Formula & Symmetry & Theory & Result \\
\hline
Ti2VSi6 & C222 & r2SCAN & first-neighbor distance r(Si–Si) 2.51 Å; closest V–Si contact distance 2.53 Å; closest Ti–Si contact distance 2.55 Å \\
Cr3NiS6 & R-3 & r2SCAN & closest Cr–S contact distance 2.35 Å; closest Ni–S contact distance 2.40 Å \\
Y4ZnTe & Pnma & r2SCAN & closest Y–Zn contact distance 2.96 Å; closest Y–Te contact distance 3.20 Å \\
Ni12CrHf3 & P4/mmm & r2SCAN & closest Cr–Ni contact distance 2.50 Å; first-neighbor distance r(Ni–Ni) 2.50 Å; closest Hf–Ni contact distance 2.59 Å \\
C8H12ClN3O3S & P2_1 & r2SCAN+rVV10 & closest H–O contact distance 0.98 Å; closest H–N contact distance 1.02 Å; closest C–H contact distance 1.08 Å; closest C–O contact distance 1.22 Å; closest C–N contact distance 1.32 Å; closest C–S contact distance 1.80 Å \\
CuPd3Ti & Cmcm & r2SCAN & closest Ti–Pd contact distance 2.59 Å; closest Pd–Cu contact distance 2.62 Å \\
Ni12Pt3Al & P4/mmm & r2SCAN & closest Ni–Al contact distance 2.49 Å; first-neighbor distance r(Ni–Ni) 2.49 Å; closest Ni–Pt contact distance 2.55 Å \\
NiCa2 & Cmcm & r2SCAN & first-neighbor distance r(Ni–Ni) 2.30 Å; closest Ca–Ni contact distance 2.88 Å \\
Zn3Pt2RhY3 & P-62m & r2SCAN & closest Rh–Zn contact distance 2.61 Å; closest Pt–Zn contact distance 2.78 Å; closest Y–Rh contact distance 2.89 Å \\
Ir3YP & I4mm & r2SCAN & closest Ir–P contact distance 2.21 Å; closest Y–Ir contact distance 2.94 Å \\
Co2HoGe2 & I4/mmm & r2SCAN & closest Co–Ge contact distance 2.32 Å; closest Ho–Ge contact distance 3.09 Å \\
Bi2PtOsZr2 & I-42d & r2SCAN & closest Os–Bi contact distance 2.78 Å; closest Zr–Os contact distance 2.79 Å; closest Zr–Pt contact distance 2.82 Å \\
C22H12S4 & P-1 & r2SCAN+rVV10 & closest C–H contact distance 1.08 Å; first-neighbor distance r(C–C) 1.35 Å; closest C–S contact distance 1.74 Å \\
CaY3Pt4 & I4/mmm & r2SCAN & closest Y–Pt contact distance 2.96 Å; closest Ca–Pt contact distance 3.04 Å \\
Ni2Fe3VP6O24 & R3 & r2SCAN+U & closest P–O contact distance 1.50 Å; closest V–O contact distance 1.79 Å; closest Fe–O contact distance 1.91 Å; closest Ni–O contact distance 2.10 Å \\
Al10Fe2Hf & Cmcm & r2SCAN & closest Fe–Al contact distance 2.47 Å; first-neighbor distance r(Al–Al) 2.54 Å; closest Hf–Al contact distance 2.98 Å \\
NbTiSc2Ge2 & P-4m2 & r2SCAN & closest Nb–Ge contact distance 2.76 Å; closest Ti–Ge contact distance 2.76 Å; closest Sc–Ge contact distance 2.83 Å \\
Al4InPd3La2 & P-4m2 & r2SCAN & closest Pd–Al contact distance 2.49 Å; closest In–Al contact distance 2.70 Å; closest La–Al contact distance 3.32 Å \\
Zr2Y & Cmcm & r2SCAN & first-neighbor distance r(Zr–Zr) 3.15 Å; first-neighbor distance r(Y–Y) 3.34 Å \\
C4H12ORe & C2/c & r2SCAN+rVV10 & closest H–C contact distance 1.09 Å; closest Re–O contact distance 1.69 Å \\
HgNa3F6 & R3 & r2SCAN & closest Hg–F contact distance 2.18 Å; closest Na–F contact distance 2.24 Å \\
YCu2In & P63/mmc & r2SCAN & first-neighbor distance r(Cu–Cu) 2.64 Å; closest Cu–In contact distance 2.72 Å; closest Y–Cu contact distance 2.89 Å \\
In2Pd4LaCa & P-6m2 & r2SCAN & closest Pd–In contact distance 2.75 Å; closest Ca–Pd contact distance 3.00 Å; closest La–Pd contact distance 3.04 Å \\
Ca6O5F & C2/m & r2SCAN & closest Ca–O contact distance 2.32 Å; closest Ca–F contact distance 2.48 Å \\